Q: What does SCAN give for AlGaP2 (P-4m2)?
A: The average volume per atom is 20 Å3/atom.